Task: estimate the DFT (r2SCAN) result for an O atom (bonded to 3 In and 1 Ga; to 2 In and 2 Ga without the defect; 3.44 Å from the defect) at interstitial H (charge -1; as H on metal; nearest metals In at 1.8 Å, In at 2.0 Å, Ga at 2.7 Å, In at 3.5 Å and In at 3.6 Å) in amorphous indium-gallium oxide (2:1 In:Ga) (remark: not checked against measurements; a learned potential made the glass; usually not the lowest form at this charge; includes a lasting rearrangement of the glass; without the cell's charged background, about 0.2 eV higher per unit of positive charge; with the core hole its sign may differ).
Answer: initial-state O 1s core-level binding energy shift relative to the O average in the defect-free film -0.08 eV and initial-state oxygen 1s core-electron binding energy minus that of the same atom without the defect -0.36 eV

Q: What does DFT (r2SCAN) give for an O atom (bonded to 1 In and 2 Ga; 3.44 Å from the defect) at an O vacancy holding one H (charge +1; as H on metal; the missing O was bonded to 3 In; nearest metals In at 2.0 Å, In at 2.1 Å, In at 2.4 Å, Ga at 3.1 Å and Zn at 3.3 Å) in amorphous In-Ga-Zn oxide (In:Ga:Zn = 2:3:1) (remark: not checked against measurements; a learned potential made the glass; without the cell's charged background, about 0.2 eV higher per unit of positive charge; with the core hole its sign may differ)?
A: The initial-state O 1s core-level binding energy shift relative to the O average in the defect-free film is -0.51 eV and the initial-state oxygen 1s core-electron binding energy minus that of the same atom without the defect is -0.07 eV.

Q: What does DFT (r2SCAN) give for an O atom (neighbours Zn at 1.95 Å (which has 4 O), Zn at 1.97 Å (4 O), Zn at 1.98 Å (4 O), Zn at 1.99 Å (4 O)) in amorphous gallium-zinc oxide (1:5 Ga:Zn) (non-defective cell, melt-quench realization 4) (remark: not checked against measurements; a learned potential made the glass)?
A: The initial-state O 1s core-level binding energy shift relative to the O average in the defect-free film is 0.00 eV.

Task: estimate the DFT (r2SCAN) result for an O atom (bonded to 3 In and 1 Zn; 3.48 Å from the defect) at an O vacancy with one H 3.5 Å away (charge -1; as H on metal; the missing O was bonded to 3 In and 1 Ga; the metals nearest to the vacant site are In at 1.6 Å, In at 1.8 Å, In at 2.2 Å, Zn at 3.5 Å and Ga at 3.6 Å) in InGaZnO₄ (amorphous) (remark: not checked against measurements; a learned potential made the glass; metals trap two of the electrons, and in HSE06 such forms are almost never as stable as charge +1; without the cell's charged background, about 0.2 eV higher per unit of positive charge; with the core hole its sign may differ).
Answer: initial-state O 1s core-level binding energy shift relative to the O average in the defect-free film 0.17 eV and initial-state oxygen 1s core-electron binding energy minus that of the same atom without the defect -0.11 eV

Q: What does DFT (r2SCAN) give for an O atom (neighbours Ga at 1.86 Å (which has 5 O), Zn at 2.01 Å (4 O), In at 2.08 Å (5 O)) in amorphous In-Ga-Zn-O (In:Ga:Zn = 2:1:2) (non-defective cell, melt-quench realization 5) (remark: not checked against measurements; a learned potential made the glass)?
A: The initial-state O 1s core-level binding energy shift relative to the O average in the defect-free film is -0.25 eV.

Task: estimate the DFT (r2SCAN) result for an O atom (bonded to 2 In, 1 Ga and 1 Zn; 3.78 Å from the defect) at an O vacancy with one H 2.8 Å away (charge -1; as H on metal; the missing O was bonded to 3 In; the metals nearest to the vacant site are In at 1.6 Å, In at 1.8 Å, In at 2.3 Å, In at 3.2 Å and Ga at 3.6 Å) in amorphous In-Ga-Zn-O (In:Ga:Zn = 3:1:1) (remark: not checked against measurements; a learned potential made the glass; it may ionize in a larger cell; metals trap two of the electrons, and in HSE06 such forms are almost never as stable as charge +1; without the cell's charged background, about 0.2 eV higher per unit of positive charge; with the core hole its sign may differ).
Answer: initial-state O 1s core-level binding energy shift relative to the O average in the defect-free film 0.62 eV and initial-state oxygen 1s core-electron binding energy minus that of the same atom without the defect -0.02 eV

Q: What does DFT (r2SCAN) give for an O atom (bonded to 2 Ga and 2 Zn; 3.27 Å from the defect) at an O vacancy with one H 2.1 Å away (charge -1; as H on metal; the missing O was bonded to 3 Ga; the metals nearest to the vacant site are Ga at 1.5 Å, Ga at 1.7 Å, Ga at 2.5 Å, Ga at 3.5 Å and Zn at 3.5 Å) in amorphous Ga-Zn oxide (Ga:Zn = 5:1) (remark: not checked against measurements; a learned potential made the glass; metals trap two of the electrons; without the cell's charged background, about 0.2 eV higher per unit of positive charge; with the core hole its sign may differ)?
A: The initial-state O 1s core-level binding energy shift relative to the O average in the defect-free film is -0.02 eV and the initial-state oxygen 1s core-electron binding energy minus that of the same atom without the defect is -0.49 eV.

Task: estimate the DFT (r2SCAN) result for an O atom (bonded to 3 In and 1 Ga; to 2 In, 1 Ga and 1 Zn without the defect; 3.10 Å from the defect) at an O vacancy with one H 4.2 Å away (charge -1; as H on metal; the missing O was bonded to 1 In and 3 Zn; the metals nearest to the vacant site are Ga at 1.5 Å, In at 1.8 Å, Zn at 2.5 Å, Zn at 2.6 Å and Zn at 3.3 Å) in amorphous In-Ga-Zn-O (In:Ga:Zn = 1:1:4) (remark: not checked against measurements; a learned potential made the glass; metals trap two of the electrons, and in HSE06 such forms are almost never as stable as charge +1; without the cell's charged background, about 0.2 eV higher per unit of positive charge; with the core hole its sign may differ).
Answer: initial-state O 1s core-level binding energy shift relative to the O average in the defect-free film -0.27 eV and initial-state oxygen 1s core-electron binding energy minus that of the same atom without the defect -0.49 eV